Computed values

Calculations on triclinic C9H7N5 (P-1, #2) (under 1.5 GPa) with LDA yield a hole mass (harmonic mean over directions) of 2.628 m_e.
With SOGGA11, we obtain for 2H-AgAlO2 (+2.25% [0001]/[11-20] shear strain) (remark: doubtful) a hole mass (harmonic mean over directions) of 2.993 m_e.
With HSE12s+SOC, we obtain for Ta2AlC MAX phase (under 15 GPa) a volume of 13.3 Å³ per atom.
Calculations on rhombohedral SiCl3 (R-3, #148) (+1.5% [1-100]/[11-20] shear strain) with HSE06+D3 yield an energy relative to the unstrained cell of 0.073 meV/atom and a shear stress of 0.050 GPa.